## the reaction CoCp2(g) + 10/3 SiH2Cl2(g) → CoSi2(s) + 2/3 CpH(g) + 4/3 SiHCl3(g) + 10/3 C2H2(g) + H2(g) + 8/3 HCl(g)
ωB97M-V with measured sublimation enthalpies and rev-vdW-DF2's formation energy of the solid results
remark: this method missed its lab check
reaction enthalpy at 298 K: 5.93 eV

## reaction 2 WOCl4(g) + 3 HCHO(g) → W(s) + WO2Cl2(g) + 3 CO(g) + 6 HCl(g)
ωB97M-V with measured sublimation enthalpies results
remark: this method missed its lab check
reaction enthalpy at 298 K: 0.52 eV